First-principles data

OFR2 predicts that BaCaPt2Ga2 in P-3m1 has a D(E) averaged from about 0.4 eV below to about 0.4 eV above EF of 0.583 states/eV per atom. PET-OMat-S (machine-learned potential) gives GeNiZr4 in I422, tetragonal a volume of 19.3 Å3/atom. GAM predicts that a Cu_{Sn} center in A15 SnTa3 (1-in-8 replacement) has a D(E) averaged from about 0.4 eV below to about 0.4 eV above EF of 1.043 states/eV per atom. vdW-DF-C09 predicts that an Ag_{Al} center (site 3 of 3) in Al6Ru in Cmcm, orthorhombic (1-in-24 replacement) has a D(E) averaged from about 0.4 eV below to about 0.4 eV above EF of 0.268 states/eV per atom. r²SCAN+D3(BJ)-ATM gives the hexagonal close-packed Al(10-11) surface (thickness t = 15.3 Å) a D(E) averaged from about 0.2 eV below to about 0.2 eV above EF of 0.362 states/eV per atom. GGA-PBEsol gives a (110) film of MoNb4 (approximately 10 Å thick, {310} in cubic notation, with tungsten replacing the outermost niobium) an E_vac − EF of 4.17 eV. r²SCAN predicts that a Vac_{Pd}^{0} center in CsCl-type CaPd in Pm-3m, cubic (periodic cell with 32 atoms) has an average displacement of first-nearest-neighbor atoms away from the defect site of 0.028 Å and a largest displacement of a host atom of 0.028 Å. GGA-PBEsol gives the Cu2GeS3(010) surface in Imm2, orthorhombic (thickness t = 16.5 Å) an E_vac − EF of 4.82 eV. PET-OMat-S (machine-learned potential) gives the Ir4Mn(001) surface in I4/m, tetragonal (thickness t = 3.8 Å) (remark: not the ground state) a surface energy per unit area of 2.70 J/m². GGA-PBEsol gives the AsTa(10-10) surface in P6_3/mmc, hexagonal (thickness t = 11.6 Å) an E_vac − EF of 4.47 eV. GGA-PBEsol predicts that the (110) surface of Ti2Ru3Ni2Al3 in C2/m (8.0 Å film) has a D(E) averaged from about 0.2 eV below to about 0.2 eV above EF of 0.541 states/eV per atom. LDA predicts that B4Co3Ni in Cm, monoclinic has a D(E) averaged from about 0.4 eV below to about 0.4 eV above EF of 0.446 states/eV per atom. GGA-PBEsol predicts that the AgCaGaMg(110) surface in F-43m, cubic (thickness t = 7.3 Å) has a D(E) averaged from about 0.2 eV below to about 0.2 eV above EF of 0.561 states/eV per atom. HSE predicts that Mo8P5 in Pm, monoclinic has a D(E) averaged from about 0.4 eV below to about 0.4 eV above EF of 0.410 states/eV per atom. HSE12s gives NbW3S4Te4 in Pm a D(E) averaged from about 0.4 eV below to about 0.4 eV above EF of 0.306 states/eV per atom. MACE-MPA-0 (machine-learned potential) predicts that NbPt2 in I4/mmm has a frequency of the lowest Γ-point optical mode (negative values denote imaginary frequencies) of 107.7 cm⁻¹. r²SCAN predicts that As4Ba2Mg2Sr in C2/m, monoclinic has a volume of 28.6 Å3/atom. LDA predicts that a Vac_{Ga}^{0} center (site 2 of 2) in Ga3In2P5 in I-4m2, tetragonal (periodic cell with 30 atoms) (remark: doubtful) has a total spin magnetic moment of the cell of 0.343 Bohr magnetons and a largest atomic spin magnetic moment of 0.070 Bohr magnetons. GGA-PBEsol predicts that the GePtZr(11-20) surface in P6_3mc, hexagonal (thickness t = 6.4 Å) has an E_vac − EF of 4.49 eV. GGA-PBEsol gives Zr5Ga2Sb in Fmmm a D(E) averaged from about 0.4 eV below to about 0.4 eV above EF of 1.109 states/eV per atom. GGA-PBEsol gives AgCuHgSnTe4 in C2, monoclinic a ρ of 6.694 g/cc, a mean nearest-neighbor separation of 2.633 Å, an average distance d_avg from Cu to the 4 nearest atoms of 2.539 Å and an average distance d_avg from Ag to the 4 nearest atoms of 2.730 Å. r²SCAN gives CuV5 in P2/m, monoclinic a lattice parameter a of 4.267 Å, a unit-cell parameter b of 3.025 Å, a length of lattice vector c of 6.389 Å, a ρ of 6.798 g/cc, a mean nearest-neighbor separation of 2.497 Å and an average distance d_avg from Cu to the 14 nearest atoms of 2.745 Å. HSE predicts that the Cd3S3Te2Zn2(100) surface in I-4m2, tetragonal (thickness t = 4.2 Å) has an IP of 5.63 eV. HSE gives In2PdZr in P4/mmm, tetragonal a D(E) averaged from about 0.4 eV below to about 0.4 eV above EF of 0.357 states/eV per atom. r²SCAN-L gives LuNb4Sc3Si4 in I4mm, tetragonal (remark: doubtful: it includes the strain energy of another functional's geometry) a ΔEf of -0.63 eV atom⁻¹. GGA-PBEsol gives the Fe2MnNi3(100) surface in P4/nmm, tetragonal (thickness t = 5.2 Å) an E_vac − EF of 4.73 eV. N12 gives an Ir_{Sn} center in S2Sn in I4_1/amd, tetragonal (1-in-8 replacement) a calculated maximum bandgap in the neighbourhood of the Fermi energy of 1.250 eV and a calculated energy gap between occupied and unoccupied states of 0.000 eV. When undoped S2Sn (P-3m1) is measured, the band gap is 2.28 eV (single crystal, 300 K, indirect, XPS and IPES). GGA-PBEsol predicts that a Nb_{Li} center in ferroelectric LiO3Ta (1-in-8 replacement) has a total spin magnetic moment of the cell of 2 Bohr magnetons and a largest atomic spin magnetic moment of 0.734 Bohr magnetons. LDA predicts that Cl6LiPbRb in P312, trigonal has a calculated energy band gap of 1.68 eV. PET-MAD-S 1.6 (machine-learned potential) gives the CGaHf2(11-20) surface in R-3m, rhombohedral (thickness t = 4.9 Å) a surface energy per unit area of 2.45 J/m². r²SCAN+D3(BJ)+SOC predicts that a B_{C} center in C2PtTi3 in P6_3/mmc, hexagonal (1-in-16 replacement) (remark: doubtful: it includes the strain energy of another functional's geometry) has a substitution energy of 1.40 eV. r²SCAN+SOC predicts that the Mo2Ta3W4(0001) surface in P-3m1, trigonal (thickness t = 16.5 Å) has an E_vac − EF of 3.71 eV.